Calculated properties

With harmonic transition-state theory on r²SCAN+rVV10//rev-vdW-DF2, we obtain for the reaction Ru(cyclo[CH2CHCHCHCHCH])(cymene)* → Ru(cymene)* + cyclo[CH2CHCHCHCHCH]* on Ru(0001) (cymene: p-cymene) (remark: the same calculation in rev-vdW-DF2 missed its lab check on barriers; the barrier may be far too high, as the path may not begin at the reactant's lowest pose; no saddle, as the path falls straight to the products) a base-10 logarithm of the forward reaction rate constant in s⁻¹ at 200 °C of -0.5, a base-10 logarithm of the forward reaction rate constant in s⁻¹ at 300 °C of 1.9, a base-10 logarithm of the forward reaction rate constant in s⁻¹ at 400 °C of 3.6 and a log10 of the backward rate constant in site⁻¹ s⁻¹ at 300 °C and unit coverages of -3.1.

Calculations on CH2C(O)O(ads) → CH2(ads) + CO2(ads) on Mo(111) with harmonic transition-state theory on rev-vdW-DF2 (remark: this method missed its lab check on barriers) yield a base-10 logarithm of the forward reaction rate constant in s⁻¹ at 200 °C of 1.3, a base-10 logarithm of the forward reaction rate constant in s⁻¹ at 300 °C of 3.5, a base-10 logarithm of the forward reaction rate constant in s⁻¹ at 400 °C of 5.0 and a log10 of the backward rate constant in site⁻¹ s⁻¹ at 300 °C and unit coverages of 4.4.